DFT results

| formula | symmetry | functional | lowest zone-center optical phonon frequency (negative if imaginary) [cm⁻¹] |
|---|---|---|---|
| In₅Ga₃Te₄Se₄ | Cm, No. 8 | rVV10 | 20.66 |
| Sc3GaO | Cmcm | SevenNet-l3i5 (machine-learned potential) | 73.22 |
| TaCu2Zn3 | P4/mmm | PET-MAD-S 1.6 (machine-learned potential) | 95.20 |
| Fr₂NiCl₆ | Fm3̄m, No. 225 | PET-MAD-S 1.6 (machine-learned potential) | 55.25 |